Simulation summary

Crystal  Space group  Functional  Remark  Density of states within about 0.2 eV of the Fermi energy [states/eV per atom]
AlBAs2  P-6m2  PBE+D3  doubtful  0.061